crystal, system, functional, remark, lg(k_fwd/s⁻¹) at 200 °C, lg(k_fwd/s⁻¹) at 300 °C, lg(k_fwd/s⁻¹) at 400 °C
Rh(acac)(CO)2* → Rh(acac)(CO)* + CO* on Rh(111)/C2H5 (5.1 C2H5 per nm²), "1.57 nm² cell, acac: acetylacetonate", harmonic transition-state theory on RPBE//rev-vdW-DF2, "may be too fast, as any rise to the separated fragments isn't counted; the reactant is unbound in this method, so this means little", 9.9, 10.4, 10.8